Computed values

formula	symmetry	system	method	remark	result
the gas-phase dissociative electron attachment e⁻ + InMe(tBu) → InMe⁻ + tBu	-	-	B2GP-PLYP-D3(BJ)//ωB97X-D3(BJ)	not checked against measurements	thermochemical threshold energy at 0 K 0.54 eV
gas-phase reaction GeH3(SH) → GeH3 + SH	-	-	r2SCAN-D4//PBE0-D3(BJ)	not checked against measurements	bond dissociation enthalpy at 298 K 314.1 kJ/mol
α-cristobalite SiO2(101) surface with 4.9 single silanol groups per nm²	-	Si atom (in ClH2OSi; bonded to H, O and Cl, and to O of the surface) of the adsorbed product of the step O-SiHCl2* + H2O → O-SiHCl(OH)* + HCl (earlier: SiHCl3 binds at O-H and loses Cl as HCl), coverage 0.61 per nm²	r2SCAN ΔSCF on r2SCAN+rVV10 geometries	its lab check passed, but had no case like this; the product may have lower forms	core-level Si 2p3/2 binding energy (from the vacuum level of the adsorbate-free surface, calibrated to one measured line) 108.49 eV; core-level Si 2p3/2 binding-energy shift (relative to the substrate's own line) -0.15 eV; initial-state part of the Si 2p3/2 shift (relative to the substrate's own line) -0.20 eV; final-state (screening) part of the Si 2p3/2 shift (relative to the substrate's own line) 0.05 eV
low-density amorphous InGaZnO4 (5.24 g/cm³)	-	In atom (bonded to 4 O and 1 H; to 5 O without the defect; 2.09 Å from the defect) at an O vacancy holding one H (charge -1; as H on metal; the missing O was bonded to 1 In and 2 Zn; nearest metals In at 1.7 Å, Zn at 1.8 Å, Zn at 1.9 Å, Zn at 2.5 Å and Zn at 3.2 Å)	r²SCAN	such values missed their lab check, which had only other elements; a learned potential made the glass; metals trap two of the electrons, and in HSE06 such forms are almost never as stable as charge +1	quadrupole coupling C_Q of ¹¹⁵In -226 MHz; field-gradient asymmetry η 0.02
Os	P63/mmc, hexagonal	freestanding 4.97 nm thick membrane with (0001) surface orientation, made, 23 atomic layers, 300 K, current along [1-100]	r²SCAN	not checked against measurements	ballistic conductance per width 76.2 G₀/nm; ballistic conductance per cross-sectional area 1.19 ×10¹⁵ S/m²; ratio to the bulk's ballistic conductance per area 1.06; ratio to the bulk's conductivity (at the same constant relaxation time) 0.984
calcium fluoride (CaF2)	Fm-3m, cubic	P interstitial (P_{i})	HSE	this charge state isn't settled	distance from the P atom to its nearest neighbour, F (charge +5) 1.59 Å; distance from the P atom to its nearest neighbour, F (charge +3) 1.65 Å; distance from the P atom to its nearest neighbour, F (charge +1) 1.97 Å; distance from the P atom to its nearest neighbour, F (charge 0) 1.89 Å; distance from the P atom to its nearest neighbour, F (charge -1) 1.80 Å; distance from the P atom to its nearest neighbour, Ca (charge -3) 2.48 Å
a shorted capacitor of polar (Pca21) HfO2 (001) between Ir(111) electrodes	-	8 cation planes thick, fcc Ir strained to fit the film, abrupt single-domain model, polarization counted from cubic fluorite	TASK on r2SCAN+rVV10 geometries	the same calculation in r2SCAN+rVV10 missed its lab check; the electrode is strained by up to 6.4%; includes any change in the interface's bonding	change in the electron barrier on polarization switching (pointing away from the electrode minus toward it) -0.09 eV
gas-phase reaction CdMe2 + NH3 → CdMe(NH2) + CH4	-	-	ωB97M(2)//PBE0-D3(BJ)	not checked against measurements; a structure keeps a stray imaginary mode; the barrier from the reactants' complex may be much higher	activation enthalpy at 298 K (one step, from separated reactants) 125.7 kJ/mol
SiClF2/MoSi2(110) (tetragonal phase, Mo/Si-terminated)	-	-	rev-vdW-DF2	this method missed its lab check	formation energy (against HF(g), SiH4(g), HCl(g) and H2(g)) -4.70 eV
Ru(CH3NC(CH3)NCH2) on the Ru(10-11) surface	-	-	rev-vdW-DF2	-	net Bader charge on the adsorbate -0.38 e; work function change on adsorption (one adsorbate per 0.93 nm²) -1.53 eV; highest harmonic wavenumber of the adsorbate 3047 cm-1
gas-phase reaction Rh(iPr-amd)(CO)2 + NH3 → Rh(NH2)(CO)2 + HiPr-amd	-	iPr-amd: N,N'-diisopropylacetamidinato	transition-state theory on PBE0-D3(BJ)	not checked against measurements; the saddle lies below the separated products; the barrier from the reactants' complex may be much higher	log10 of the rate per molecule in s⁻¹ under 100 Pa of the co-reactant (200 °C) -5.7; log10 of the rate per molecule in s⁻¹ under 100 Pa of the co-reactant (300 °C) -3.0; log10 of the rate per molecule in s⁻¹ under 100 Pa of the co-reactant (400 °C) -1.1
Si	-	Nb interstitial (Nb_{i}), in its lowest form at each charge	DD-r2SCAN	-	relaxation volume (charge -1, Fermi level at the valence band top) 5.0 Å³; relaxation volume (charge -1, Fermi level at the conduction band bottom) 7.7 Å³; slope of the formation energy with tensile biaxial strain in the (001) plane (charge -1, Fermi level at the valence band top) -39 meV/%; slope of the formation energy with tensile strain under uniaxial stress along [110] (charge -1, Fermi level at the valence band top) -18 meV/%
rutile SnO2	P42/mnm	Fe on Sn's site, charge +1, spin 3/2, about D2h symmetry, nucleus: Sn with 6 O at 2.05 to 2.12 Å, 3.69 Å from the atom with the most spin, mean of 4 alike	HSE	the ground state is unsure; the isotropic part lacks core polarization	principal ¹¹⁹Sn hyperfine value (smallest in size) -23.6 MHz; principal ¹¹⁹Sn hyperfine value (middle in size) -24.4 MHz; principal ¹¹⁹Sn hyperfine value (largest in size) -26.3 MHz
a 6-atom Cu cluster on Cu(111)	-	lowest form found, unreacted with the surface	GGA-PBEsol	the same calculation in r2SCAN+rVV10 missed its lab check	binding energy per atom against isolated adatoms (positive if bound) 0.44 eV; energy to detach one atom as an isolated adatom 0.67 eV; energy per atom relative to the bulk metal 0.52 eV; binding energy per atom against free atoms (positive if bound) 3.55 eV; energy to split into adsorbed clusters of 4 and 2 atoms 1.08 eV; energy to split into adsorbed clusters of 3 and 3 atoms 1.18 eV
free-standing ZrO2 slab (parent phase: monoclinic P21/c, orientation: (110), cation layers: 8)	-	with 1 H2O taken up on each face per 39 Å² cell	r2SCAN+rVV10	not checked against measurements	spacing between cation layers 1 and 2 (counted from the surface, mean of both faces) 1.352 Å; spacing between cation layers 2 and 3 (counted from the surface, mean of both faces) 2.222 Å; spacing between cation layers 3 and 4 (counted from the surface, mean of both faces) 1.469 Å; spacing between cation layers 4 and 5 (counted from the surface, mean of both faces) 2.167 Å
non-crystalline Ta2O5 with 4.7 surface OH groups per square nanometer	-	reaction O-H* + Ru(EtCp)(NC4H4) → O-Ru(NC4H4)* + EtCpH (Ru(EtCp)(NC4H4) = (ethylcyclopentadienyl)(pyrrolyl)ruthenium), 1.27 nm² cell	r2SCAN+rVV10	this method missed its lab check on barriers; one patch of a glass that a learned potential made; the slab has a lower form	activation barrier (from the adsorbed state) 2.21 eV; transition-state energy (relative to the separated reactants) 0.25 eV
TiN(111) with a full monolayer of O at the next-layer N lattice sites and 1/3 ML H bonded to O	-	reaction O-H* + Ru(tmm)(CO)3 → O-Ru(CO)3(tmm·H)* (Ru(tmm)(CO)3 = tricarbonyl(trimethylenemethane)ruthenium) at a full inhibitor layer of trimethoxy(propyl)silane (bound by Si(nPr)(OMe)3 + H* → SiC5H13O2* + CH4O; 1.8 per nm²), 1.62 nm² cell, gas at 10 Pa	transition-state theory on optB88-vdW//r2SCAN+rVV10	not checked against measurements; from a constrained structure, not a true saddle; with estimated vibrations	log10 of the rate constant of the reaction from the adsorbed state in s⁻¹ (250 °C) -2.5
a-InZnO (In:Zn = 1:3)	-	Zn atom (bonded to 4 O at 1.89 to 2.06 Å), defect-free, quenched sample 1	r2SCAN with semicore states	such values missed their lab check; a learned potential made the glass	quadrupole coupling C_Q of ⁶⁷Zn 34.7 MHz
polar orthorhombic (Pca21) HfO2 with Si on 3.12% of the cation sites and Sn on 3.12% of the cation sites	-	stress-free, one quasi-random Hf30SiSnO64 cell	r2SCAN+rVV10	-	mean Bader charge of Si 3.29 e; mean Bader charge of Hf 2.73 e; mean Bader charge of Sn 2.60 e; mean Bader charge of O -1.37 e
pseudomorphic Ni on monolayer h-BN	-	2 monolayers	r2SCAN+rVV10	-	work function 5.38 eV; shortest distance from the first layer to substrate N 2.12 Å; Bader charge per atom of the first layer 0.06 e; magnitude of the top layer's Hirshfeld spin moment per atom 0.73 μB; top layer's d-band centre relative to the Fermi level -1.77 eV
gaseous CHF2CF2CH2	-	-	ωB97M-V//ωB97X-D3(BJ)	not checked against measurements	adiabatic ionization energy (the cation is rearranged) 7.84 eV
amorphous Ga-Zn oxide (Ga:Zn = 5:1)	-	Ga atom (with a share of the trapped electrons; neighbours O at 1.90, 1.91 and 2.09 Å; nearest metal Ga at 2.54 Å; 1.79 Å from the defect) at an O vacancy holding one H (charge -1; as H on metal; the missing O was bonded to 2 Ga and 1 Zn; nearest metals Ga at 1.2 Å, Ga at 1.8 Å, Zn at 2.5 Å, Ga at 3.3 Å and Ga at 3.3 Å)	r2SCAN ΔSCF	not checked against measurements; a learned potential made the glass; metals trap two of the electrons, and in HSE06 such forms are almost never as stable as charge +1; without the cell's charged background, about 0.2 eV higher per unit of positive charge	core-level Ga 2p binding-energy shift (relative to its element's mean in the defect-free film) -0.93 eV
hydroxylated monoclinic HfO2(-111) with 2.3×10¹⁴ cm⁻² terminal and 2.3×10¹⁴ cm⁻² bridging OH groups	-	reaction O-H* + O-MoO2Cl* → (O)2MoO2* + HCl (later ligand exchange; following O-H* + MoO2Cl2 → O-MoO2Cl* + HCl; the grafted Mo is bonded to two O of the surface), 1.31 nm² cell	RPBE//r2SCAN+rVV10	not checked against measurements; includes a rearrangement after desorption	desorption energy of the gaseous product -1.36 eV
orthorhombic (Pca2_1) ZrO2(001) ferroelectric capacitor with Ti(0001) electrodes at zero bias	-	8 cation planes thick, hcp Ti strained to fit the film, abrupt single-domain model, polarization counted from cubic fluorite	PBEsol on r2SCAN+rVV10 geometries	the same calculation in r2SCAN+rVV10 missed its lab check; includes any change in the interface's bonding	change in the electron barrier on polarization switching (pointing away from the electrode minus toward it) 0.05 eV
β-Ga2O3	-	substitutional Cr impurity at the Ga site (Cr_{Ga}), in its lowest form at each charge	HSE	the supercell may bias an open shell's anisotropy; not checked against measurements	change in formation energy at a hydrostatic volume change of -1.5% (charge 0) 2 meV; change in formation energy at a hydrostatic volume change of +1.5% (charge 0) -2 meV; change in formation energy at -2% biaxial strain in the (001) plane (charge 0) 0 meV; change in formation energy at +2% biaxial strain in the (001) plane (charge 0) -7 meV; change in formation energy at -1% strain under uniaxial stress along [100] (charge 0) 2 meV; change in formation energy at +1% strain under uniaxial stress along [100] (charge 0) -1 meV
MoF/Mo(111)	-	-	rev-vdW-DF2	-	shortest bond from adsorbate Mo to surface Mo 2.45 Å; shortest bond from adsorbate F to surface Mo 2.14 Å; Mo-F bond length within the adsorbate 2.09 Å
reaction RuHF2(g) → RuHF(g) + F(g)	-	-	ωB97M-V//ωB97X-D3(BJ)	not checked against measurements; a ground state's spin is unsure	bond dissociation energy at 0 K 4.80 eV
gas-phase reaction SnCl3(OMe) → SnCl2(OMe) + Cl	-	-	ωB97M-V//PBE0-D3(BJ)	-	bond dissociation enthalpy at 298 K 352.6 kJ/mol; Gibbs energy of reaction at 298 K and 1 bar 310 kJ/mol; Gibbs energy of reaction at 500 K and 1 bar 280 kJ/mol; Gibbs energy of reaction at 700 K and 1 bar 251 kJ/mol
bare RuAl(110)	-	O atom (in Cl3MoO; bonded to Mo, and to Al of the surface) of reacted MoOCl4 (split into Cl3MoO (on Al and Ru) and Cl (on Al and Ru)), coverage 1.00 per nm²	r2SCAN ΔSCF on r2SCAN+rVV10 geometries	its lab check passed, but had no case like this; other products may be lower	core-level O 1s binding energy (from the Fermi level, calibrated to one measured line) 529.97 eV
wurtzite AlN alloyed with Ca and Zr at 16.7% and 16.7% of the cation sites, respectively	-	(0001) film at 0% biaxial strain, one quasi-random Al32Ca8Zr8N48 cell	r²SCAN	not checked against measurements	static permittivity perpendicular to c (at fixed strain) 10.25; static permittivity along c (at fixed strain) 13.72
the gas-phase dissociative electron attachment e⁻ + Zn(NHtBu)2 → Zn(NHtBu) + NHtBu⁻	-	-	r2SCAN-D4//ωB97X-D3(BJ)	not checked against measurements	thermochemical threshold energy at 0 K 2.56 eV
rutile VO2	P42/mnm	-	rev-vdW-DF2	has imaginary modes; open d shells are described poorly without a U	highest phonon frequency, without LO-TO splitting 685 cm-1; zero-point energy 0.061 eV/atom; vibrational entropy at 298 K per mole of formula units 64.4 J/(mol K)